DFT results

At the rev-vdW-DF2 level, CH3CH2CH2CH3/RuAl(110) with mixed Al/Ru termination (remark: this method missed its lab check on binding energies) shows a harmonic free energy of adsorption at 10 Pa (200 °C) of 0.47 eV, a harmonic free energy of adsorption at 10 Pa (300 °C) of 0.70 eV and a harmonic free energy of adsorption at 10 Pa (400 °C) of 0.93 eV. At the r2SCAN+rVV10//rev-vdW-DF2 level, AlH(CH3)2 adsorbed on Al/Cu-terminated η2-CuAl(001) (axes b < c < a) (remark: the same calculation in rev-vdW-DF2 missed its lab check on binding energies) shows a harmonic free energy of adsorption at 10 Pa (200 °C) of -0.63 eV, a harmonic free energy of adsorption at 10 Pa (300 °C) of -0.35 eV and a harmonic free energy of adsorption at 10 Pa (400 °C) of -0.08 eV. According to r2SCAN+rVV10//rev-vdW-DF2, SiH3N(C(CH3)(NCH(CH3)2))(CH(CH3)2) adsorbed on Ni/Si-terminated NiSi(010) (axes b < a < c) (remark: the same calculation in rev-vdW-DF2 missed its lab check on binding energies; a lower, chelated state may have been missed) has a harmonic free energy of adsorption at 10 Pa (200 °C) of -1.08 eV, a harmonic free energy of adsorption at 10 Pa (300 °C) of -0.73 eV and a harmonic free energy of adsorption at 10 Pa (400 °C) of -0.39 eV. According to optB88-vdW//rev-vdW-DF2, Al(N(CH₃)₂)2Cl* on Al-terminated NiAl(100) (remark: the same calculation in rev-vdW-DF2 missed its lab check on binding energies) has a harmonic free energy of adsorption at 10 Pa (200 °C) of -2.08 eV, a harmonic free energy of adsorption at 10 Pa (300 °C) of -1.75 eV and a harmonic free energy of adsorption at 10 Pa (400 °C) of -1.43 eV.